According to r²SCAN+rVV10, CdZn3Te4 [R3m] has a calculated density of 5.71 g cm⁻³, an energy relative to the most stable decomposition products of 15 meV atom⁻¹ and a cohesive energy of 2.55 eV/atom.
According to r²SCAN+U, K₂Fe₂O(BO₃)₂ [P321] has a calculated density of 2.82 g cm⁻³ and an energy relative to the most stable decomposition products of 18 meV atom⁻¹.
According to HSEsol, Ca₇Ag₁₆SnTe₁₆ [P3̄m1] has a calculated density of 6.50 g cm⁻³ and an energy relative to the most stable decomposition products of 1 meV atom⁻¹.
At the r2SCAN level, Na3Au2Pb [Fmm2] shows a calculated density of 7.65 g cm⁻³, an energy relative to the most stable decomposition products of 14 meV atom⁻¹ and an electronic density of states at the Fermi level N(E_F) of 0.23 per eV per atom.
According to r2SCAN, Hf₂ZrN₄ [Cmcm] has a calculated density of 9.99 g cm⁻³, an energy relative to the most stable decomposition products of -5 meV atom⁻¹ and a cohesive energy of 7.25 eV/atom.
According to r2SCAN, BaGeSi₃O₉ [P6̄c2] has a calculated density of 4.03 g cm⁻³, an energy relative to the most stable decomposition products of -18 meV atom⁻¹ and a cohesive energy of 6.09 eV/atom.
According to r²SCAN+rVV10, PdGeSb [P2₁/c] has a calculated density of 8.24 g cm⁻³, an energy relative to the most stable decomposition products of 33 meV atom⁻¹, a cohesive energy of 4.06 eV/atom and an electronic density of states at the Fermi level N(E_F) of 0.11 per eV per atom.
At the LDA level, ZrBi [Cmcm] shows a calculated density of 10.42 g cm⁻³, an energy relative to the most stable decomposition products of 12 meV atom⁻¹ and an electronic density of states at the Fermi level N(E_F) of 0.62 per eV per atom.
According to r2SCAN, Rb₂MoS₄ [Pnma] has a calculated density of 3.04 g cm⁻³, an energy relative to the most stable decomposition products of -73 meV atom⁻¹ and a cohesive energy of 3.85 eV/atom.
At the r2SCAN level, ZrNbSb [Pnma] shows a calculated density of 8.08 g cm⁻³, an energy relative to the most stable decomposition products of 7 meV atom⁻¹, a cohesive energy of 5.51 eV/atom and an electronic density of states at the Fermi level N(E_F) of 0.45 per eV per atom.
According to r²SCAN+rVV10, SiTeS [I212121] has a calculated density of 3.74 g cm⁻³, an energy relative to the most stable decomposition products of 47 meV atom⁻¹ and a cohesive energy of 3.82 eV/atom.
At the r²SCAN+rVV10 level, BaGaAlS₄ [Fddd] shows a calculated density of 3.41 g cm⁻³, an energy relative to the most stable decomposition products of 0 meV atom⁻¹ and a cohesive energy of 4.62 eV/atom.
According to r²SCAN+rVV10, Ni₂PtSn₄ [C2/m] has a calculated density of 10.07 g cm⁻³, an energy relative to the most stable decomposition products of -4 meV atom⁻¹, a cohesive energy of 4.59 eV/atom and an electronic density of states at the Fermi level N(E_F) of 0.36 per eV per atom.
According to r2SCAN, ZrNiCd [P6̄2m] has a calculated density of 8.36 g cm⁻³, an energy relative to the most stable decomposition products of 124 meV atom⁻¹, a cohesive energy of 4.05 eV/atom and an electronic density of states at the Fermi level N(E_F) of 0.69 per eV per atom.
According to r2SCAN, Nd₂As₄O₉ [P1̄] has a calculated density of 5.10 g cm⁻³ and an energy relative to the most stable decomposition products of -5 meV atom⁻¹.
At the r²SCAN+rVV10 level, RuAsTe [P2₁/c] shows a calculated density of 8.52 g cm⁻³, an energy relative to the most stable decomposition products of -51 meV atom⁻¹ and a cohesive energy of 4.58 eV/atom. Measurements on RuAsTe (P21/c) find a density of 8.58 g/cm³ (arsenopyrite type, 298 K, X-ray density).